Computed values

Crystal; Space group; Method; Result
SrAg6Sn2; P4/mmm; r²SCAN, harmonic; "r2SCAN wavenumber of the lowest Γ-point optical phonon (negative when imaginary) -15 cm⁻¹; r2SCAN frequency of the highest-lying Γ phonon before the LO-TO correction 171 cm⁻¹; r2SCAN minimum phonon frequency ω_min over cell-doubling modes (< 0 if imaginary) -21 cm⁻¹; softest unstable phonon frequency calculated with the r2SCAN functional (negative, or 0 if there is none) -21 cm⁻¹; maximum phonon frequency (r2SCAN) 194 cm⁻¹"
MnTaO4; P21/c; harmonic phonons (r²SCAN, with PBEsol+U's Born charges); "r2SCAN wavenumber of the lowest Γ-point optical phonon (negative when imaginary) 44 cm⁻¹; r2SCAN frequency of the highest-lying Γ phonon before the LO-TO correction 861 cm⁻¹; r2SCAN minimum phonon frequency ω_min over cell-doubling modes (< 0 if imaginary) -10 cm⁻¹; softest unstable phonon frequency calculated with the r2SCAN functional (negative, or 0 if there is none) -10 cm⁻¹; maximum phonon frequency (r2SCAN) 867 cm⁻¹"
Ca7Ge3N2; Cmmm; r²SCAN, harmonic; "r2SCAN wavenumber of the lowest Γ-point optical phonon (negative when imaginary) 47 cm⁻¹; r2SCAN frequency of the highest-lying Γ phonon before the LO-TO correction 485 cm⁻¹; r2SCAN minimum phonon frequency ω_min over cell-doubling modes (< 0 if imaginary) -30 cm⁻¹; softest unstable phonon frequency calculated with the r2SCAN functional (negative, or 0 if there is none) -30 cm⁻¹; maximum phonon frequency (r2SCAN) 485 cm⁻¹"
Pb3GeO8; Immm; r²SCAN, harmonic; "r2SCAN wavenumber of the lowest Γ-point optical phonon (negative when imaginary) 48 cm⁻¹; r2SCAN frequency of the highest-lying Γ phonon before the LO-TO correction 695 cm⁻¹; r2SCAN minimum phonon frequency ω_min over cell-doubling modes (< 0 if imaginary) 30 cm⁻¹; softest unstable phonon frequency calculated with the r2SCAN functional (negative, or 0 if there is none) 0 cm⁻¹; maximum phonon frequency (r2SCAN) 710 cm⁻¹; average phonon frequency (r2SCAN) 325 cm⁻¹"
ThBa6O8; Fm-3m; r²SCAN, harmonic; "r2SCAN wavenumber of the lowest Γ-point optical phonon (negative when imaginary) 25 cm⁻¹; r2SCAN frequency of the highest-lying Γ phonon before the LO-TO correction 530 cm⁻¹; r2SCAN minimum phonon frequency ω_min over cell-doubling modes (< 0 if imaginary) 33 cm⁻¹; softest unstable phonon frequency calculated with the r2SCAN functional (negative, or 0 if there is none) 0 cm⁻¹; maximum phonon frequency (r2SCAN) 530 cm⁻¹; average phonon frequency (r2SCAN) 189 cm⁻¹"
SnScO2; R-3m; r²SCAN, harmonic; "r2SCAN wavenumber of the lowest Γ-point optical phonon (negative when imaginary) 67 cm⁻¹; r2SCAN frequency of the highest-lying Γ phonon before the LO-TO correction 587 cm⁻¹; r2SCAN minimum phonon frequency ω_min over cell-doubling modes (< 0 if imaginary) 42 cm⁻¹; softest unstable phonon frequency calculated with the r2SCAN functional (negative, or 0 if there is none) 0 cm⁻¹; maximum phonon frequency (r2SCAN) 589 cm⁻¹; average phonon frequency (r2SCAN) 285 cm⁻¹"
Li2Se2; P63/mmc; r²SCAN, harmonic; "r2SCAN wavenumber of the lowest Γ-point optical phonon (negative when imaginary) -9 cm⁻¹; r2SCAN frequency of the highest-lying Γ phonon before the LO-TO correction 289 cm⁻¹; r2SCAN minimum phonon frequency ω_min over cell-doubling modes (< 0 if imaginary) 21 cm⁻¹; maximum phonon frequency (r2SCAN) 362 cm⁻¹"
Ni2SbTe; P-6m2; r²SCAN, harmonic; "r2SCAN wavenumber of the lowest Γ-point optical phonon (negative when imaginary) 115 cm⁻¹; r2SCAN frequency of the highest-lying Γ phonon before the LO-TO correction 226 cm⁻¹; r2SCAN minimum phonon frequency ω_min over cell-doubling modes (< 0 if imaginary) 62 cm⁻¹; softest unstable phonon frequency calculated with the r2SCAN functional (negative, or 0 if there is none) 0 cm⁻¹; maximum phonon frequency (r2SCAN) 236 cm⁻¹; average phonon frequency (r2SCAN) 136 cm⁻¹"